Task: estimate the transition-state theory on RPBE with rev-vdW-DF2's prefactor result for one hafnium atom adsorbed on the bare (001) face of β-phase Mo2N (remark: the same calculation in r2SCAN+rVV10 missed its lab check on barriers).
Answer: surface-diffusion hop rate per path, lowest-barrier direction, 25 °C 0.65 s⁻¹, surface-diffusion hop rate per path, lowest-barrier direction, 100 °C 190 s⁻¹, surface-diffusion hop rate per path, lowest-barrier direction, 250 °C 120000 s⁻¹ and surface-diffusion hop rate per path, lowest-barrier direction, 400 °C 4.4e+06 s⁻¹

Q: What does RPBE//rev-vdW-DF2 give for the bond scission of adsorbed SiF4 that gives SiF3* and F* on platinum (111)?
A: The transition-state energy relative to the gas-phase reactant is 1.67 eV.

Q: What does PBEsol on HSE06 geometries give for F at the O position adjacent to Ti at the Hf position (F_O–Ti_Hf) in hafnon (HfSiO4) (charge 0, spin 1/2, about Cs symmetry, nucleus: Si with 4 O at 1.62 to 1.63 Å, 3.45 Å from the atom with the most spin)?
A: The local spin population from Voronoi analysis is 0.002 electrons.

Task: estimate the PBEsol ΔSCF on r²SCAN+rVV10 geometries result for a surface Hf atom (bonded to 3 O and 3 F, and to F of the adsorbate; 2.7 Å below the adsorbate-free surface's top heavy atom) beside intact adsorbed XeF2 on F-terminated amorphous HfO2 (6.7 F nm⁻²) (coverage 0.84 per nm²) (remark: its lab check passed, but had no case like this; one small patch, and a learned potential made the glass; the surface is metastable, as it has a lower form; at best metastable, as a reacted form is lower; less sure for a transition metal in a compound).
Answer: Hf 4f7/2 binding energy shift relative to the substrate peak 0.79 eV

Q: What does ωB97M-V/SMD//B3LYP-D4 give for Si–N bond cleavage in Si(CH3)(NH2)2-NHSiH3 (a cluster model of SiCN) by H3PO4 together with H3O⁺ in aqueous solution (3 further explicit waters, etchant at 1 mol/L, its parts already together, associative path) (remark: this method missed its lab check)?
A: The Gibbs free energy of the reactant complex relative to the separated reactants at 25 °C is -36.4 kJ mol⁻¹, the Gibbs free energy of the first transition state (Si-O bond formation) relative to the separated reactants at 25 °C is -22.4 kJ mol⁻¹, the free energy of intermediate 1 (adduct) at 25 °C with respect to the separated reactants is -91.3 kJ mol⁻¹, the free energy of the hydrogen-transfer transition state TS2 with respect to the isolated reactants at 25 °C is -48.8 kJ mol⁻¹, the G(INT2, adduct) − G(separated reactants) at 25 °C is -66.0 kJ mol⁻¹ and the Gibbs free energy of TS3 (Si-N bond cleavage) relative to the separated reactants at 25 °C is -46.1 kJ mol⁻¹.

Q: What does PBEsol (partly with r²SCAN force constants) + T-matrix and Boltzmann transport give for K at the In position (K_In) in InP (charge -2, K relaxed off the site, no free-carrier scattering, 1e20 defects/cm³) (remark: the same calculation in r2SCAN missed its lab check on dopants that give free carriers; the defect's scattering is probably a little low)?
A: The κL (300 K, defect IFC perturbation only) is 12.8 W/(m K).

Q: What does r²SCAN molecular dynamics give for the recoil ejection of Al from the surface of F-covered AlN(0001), θ = 0.75 per top Al atom (kick along the outward normal to the Al atom, which has 3 Al-N and 2 Al-F bonds to the surface and lies 1.69 Å below the highest atom, 1.00 nm² cell at 0 K, one trajectory after a recoil of 18.23 eV)?
A: The m(Al) within the atomic spheres at t = 41.78 fs is 0.00 Bohr magnetons, the m(Al) within the atomic spheres at t = 48.82 fs is 0.00 Bohr magnetons, the m(Al) within the atomic spheres at t = 58.16 fs is 0.00 Bohr magnetons, the m(Al) within the atomic spheres at t = 68.61 fs is 0.02 Bohr magnetons and the m(Al) within the atomic spheres at t = 80 fs is 0.07 Bohr magnetons.

Task: estimate the r²SCAN result for an O atom (bonded to 2 Ga and 1 Zn at 1.85 to 1.94 Å) in amorphous Ga-Zn mixed oxide with a molar Ga-to-Zn ratio of 1:1 (defect-free, quenched sample 4) (remark: such values missed their lab check; a learned potential made the glass).
Answer: ¹⁷O quadrupole coupling constant (C_Q) 5.59 MHz and electric-field-gradient (EFG) asymmetry η 0.48

Q: What does r²SCAN with HSE06 band edges give for Ca at the Zr position (Ca_Zr) in HfZrO4 (space group No. 2) (an ordered alloy, in the growth that favours it most, with chemical potentials relative to the elements of -5.74 eV for Ca and -9.04 eV for Zr) (remark: not checked against measurements)?
A: The defect formation energy of the 0 charge state for EF at the valence band edge is 3.47 eV, the defect formation energy of the -2 charge state for EF at the valence band edge is 5.68 eV and the defect formation energy at mid-gap is 0.30 eV.

Task: estimate the PBE0-D3(BJ)/SMD//B3LYP-D4 result for the aqueous oxidation of the Ge-Si bond of Ge(OH)-Si at a corner of a ten-atom cage cut from silicon and capped with H, as on a (111) face, with Si elsewhere (a cluster model of SiGe) by HO2⁻ (3 further explicit waters, etchant at 1 mol/L, multistep oxidation) (remark: this method missed its lab check; the change with temperature is unreliable; ωB97M-V's barriers for Ge and SiGe are far above those from measured etch rates).
Answer: log10 of the per-bond transition state theory rate in s⁻¹ at 80 °C in 1 M etchant 7.1

Task: estimate the binary-encounter-Bethe (BEB) theory on G0W0 levels//ωB97X-D3(BJ) result for gaseous GeMe (name: methylgermanium) (remark: not checked against measurements).
Answer: total electron-impact ionization cross section at 50 eV 7.83 Å², total electron-impact ionization cross section at 70 eV 7.71 Å², total electron-impact ionization cross section at 100 eV 7.07 Å², total electron-impact ionization cross section at 200 eV 5.17 Å², total electron-impact ionization cross section at 500 eV 2.85 Å² and total electron-impact ionization cross section at 1000 eV 1.69 Å²

Q: What does r²SCAN ΔSCF give for an O vacancy adjacent to a H interstitial (V_O–H_i) in cubic Y2O3 (space group No. 206) (charge +1, atom: O with 4 Y at 2.18 to 2.35 Å, 4.6 Å from the defect) (remark: such values missed their lab check; the H fills the vacancy)?
A: The O 1s binding energy shift with respect to the pristine bulk is 0.43 eV, the initial-state contribution to the O 1s core-level shift relative to the perfect crystal is 0.41 eV and the final-state contribution to the O 1s core-level shift relative to the perfect crystal is 0.02 eV.

Q: What does ωB97M-V/C-PCM//B3LYP-D4 give for the aqueous oxidation of the Si-Ge bond of SiH(OH)2-GeH3 (a cluster model of SiGe) by H2O2 (3 further explicit waters, etchant at 1 mol/L, an alternative to the lowest path found, multistep oxidation) (remark: this method missed its lab check; ωB97M-V's barriers for Ge and SiGe are far above those from measured etch rates)?
A: The Δ‡G at 25 °C (greatest increase from the reactants or any preceding local minimum) is 101.8 kJ mol⁻¹.

Task: estimate the PBEsol ΔSCF on r²SCAN+rVV10 geometries result for an F atom (bonded to Ti of the surface) of reacted NF3 (split into F2HN (with H from the slab, with no bond to the surface) and F (on Ti)) on TiN(111) with a full NH adlayer extending the nitrogen sublattice (coverage 1.08 per nm²) (remark: its lab check passed, but had no case like this; an idealized termination; other products may be lower).
Answer: binding energy of the F 1s photoemission line (zero at the Fermi level, calibrated using one measured line) 684.95 eV

Q: What does r²SCAN give for substitutional Ga adjacent to a Cr interstitial (Ga_Si–Cr_i) in Si (net spin 4 μB at charge +1 and 5 μB at charge 0) (remark: this method missed its lab check)?
A: The ε(+/0) − Ev is 0.11 eV and the Ec − ε(+/0) is 0.66 eV.

Task: estimate the HSE result for an As antisite on the Ga site adjacent to Te at the As position (As_Ga–Te_As) in GaAs (charge 0, spin 1/2, about C3v symmetry, nucleus: As with 3 As at 2.51 Å, part of the defect and with the most spin).
Answer: quadrupole coupling constant e²qQ/h of ⁷⁵As -225 MHz, EFG asymmetry (Vxx − Vyy)/Vzz 0.00, local spin population from Voronoi analysis 0.334 electrons, s contribution to the site's PAW-sphere spin magnetisation 0.050 electrons, net p-electron spin within the atom's projector augmented-wave sphere 0.156 electrons and d-orbital spin population in the atom's PAW sphere 0.002 electrons

Q: What does optB88-vdW on rev-vdW-DF2 geometries give for an ordered monolayer of the phosphonic acid C11H25O4P (R-PO(OH)2 → RPO3H* + ½ H2, R = 11-hydroxyundecyl) on bare Ag(111) substrate (3.47 molecules per nm², 1 per cell) (remark: this kind of calculation missed its lab check; such changes were mostly too negative; noisy by about 0.05 eV)?
A: The work function shift ΔΦ on coating is -0.06 eV.

Task: estimate the r²SCAN result for Ru segregated to the coincidence interface between Cu(111) and W(110) (one solute atom per 1.11 nm², matched at 10:8 surface cells, rotated by 5.3°, W strained by -0.3% and -2.3%) (remark: not checked against measurements; an idealized interface, with no sites tried inside the W; the conductor would break within itself first).
Answer: free-surface segregation energy E_seg (substitutional site in bulk Cu → W fracture surface, negative if bound) -1.00 eV

Q: What does transition-state theory on rev-vdW-DF2//r²SCAN+rVV10 give for the ligand transfer Cl* + Zn(C2H5)2 → C2H5* + ZnCl(C2H5), which hands C2H5 to a top Ga atom (originally bonded to 3 N and 2 Cl) on GaN(0001) at θ(Cl) = 0.75 ML with respect to top-layer Ga (1.05 nm² cell) (remark: r2SCAN+rVV10 missed its lab check on barriers; the polar slab has an unscreened field)?
A: The log10 of the rate constant for crossing the barrier from the initial state, in s⁻¹, at 150 °C is -0.6, the log10 of the rate constant for crossing the barrier from the initial state, in s⁻¹, at 250 °C is 1.6 and the log10 of the rate constant for crossing the barrier from the initial state, in s⁻¹, at 350 °C is 3.1.

Q: What does GGA-PBEsol give for the band of the B-O stretch of OH bonded to B and Hf (mixed with the Si-O stretch of O bonded to B and Si; one mode per cell) at the reacting site after the step B-O-H* + HfCl4 → B-O-HfCl3* + HCl (earlier: BCl3 binds at O-H and loses Cl as HCl, then H2O replaces the grafted group's Cl with OH, releasing HCl (twice)) on SiO2(101) (α-cristobalite, 4.9 single silanols/nm²) (1.6 nm² cell) (remark: not checked against measurements; the product may have lower forms)?
A: The infrared intensity per cell for polarization perpendicular to the surface is 6.6 km/mol.

Q: What does r²SCAN on HSE06 geometries give for Cd at the Si position (Cd_Si) in 4H-SiC (4H polytype, charge 0, spin 1, on the hexagonal site of Si, about Cs symmetry, nucleus: Si with 4 C at 1.84 to 1.89 Å, 1.84 Å from the atom with the most spin, mean of 2 alike) (remark: the isotropic part lacks core polarization)?
A: The ²⁹Si isotropic hf coupling (Axx + Ayy + Azz)/3 is 9.19 MHz and the anisotropic part b of the silicon-29 hyperfine interaction (where A∥ = a + 2b) is -0.22 MHz.

Q: What does CCSD(T)//ωB97X-D3(BJ) give for the gas-phase dissociative ionization e⁻ + MgCp(SiH3) → MgCp + SiH3⁺ + 2 e⁻ (remark: not checked against measurements)?
A: The thermodynamic energy threshold E_thr at 0 K is 10.74 eV.

Task: estimate the r²SCAN+rVV10 result for Eu-substituted polar orthorhombic HfO2 with Eu on 18.8% of cation sites and 4.69% of the O sites vacant to compensate it (stress-free, one quasi-random Hf26Eu6O61 cell) (remark: not checked against measurements; the polar phase is strongly distorted; a more distorted form of the stress-free polar phase is lower).
Answer: Hill bulk modulus, BH 199 GPa and isotropic aggregate shear modulus, (GV + GR)/2 82 GPa

Q: What does LAK on r²SCAN geometries give for an O atom (bonded to 2 In and 2 Zn; 2.54 Å from the defect) at interstitial H (charge +1; as a hydroxyl; nearest metals Zn at 2.4 Å, Zn at 2.5 Å, Zn at 2.5 Å, In at 2.6 Å and In at 2.7 Å) in a-InGaZnO (In:Ga:Zn = 5:1:3) (remark: such values missed their lab check; a learned potential made the glass; the structure isn't a minimum in HSE06; includes a lasting rearrangement of the glass)?
A: The ¹⁷O quadrupole coupling constant (C_Q) is 2.58 MHz.